First-principles data

HSE06-D3(BJ)//r2SCAN+rVV10 predicts that the reaction O-H* + MoCl5 → O-MoCl4* + HCl at a full inhibitor layer of benzoic acid (bound by PhCOOH + OH* → C7H5O2* + H2O; 3.4 per nm²) on a-SiO2 slab with 4.1 surface OH per nm² (1.45 nm² supercell) (remark: not checked against measurements; a higher saddle may lie on the way; one patch of a glass that a learned potential made; the slab has a lower form) has a transition-state energy relative to the separated reactants of 2.45 eV, an activation energy E_a referenced to the adsorbed state of 3.29 eV and a change in transition-state energy due to the inhibitor (inhibited − uninhibited, most favorable site on each) of 2.96 eV.

r2SCAN+rVV10 gives the reaction Ru(EtCp)2 → C14H17Ru* + H* (by C-H scission; Ru(EtCp)2 = bis(ethylcyclopentadienyl)ruthenium) at a full inhibitor layer of octylphosphonic acid (bound by OctPO3H2 → PC8H18O3* + ½ H2; 5.4 per nm²), less one molecule per cell, on bare copper(111) (1.48 nm² supercell) (remark: not checked against measurements; from a constrained structure, not a true saddle; the inhibitors move aside, over an unknown barrier; the reference layer relaxed to a lower form) a transition-state energy relative to the separated reactants of 3.09 eV, an activation energy E_a referenced to the adsorbed state of 3.60 eV and a change in transition-state energy due to the inhibitor (inhibited − uninhibited, most favorable site on each) of 3.14 eV.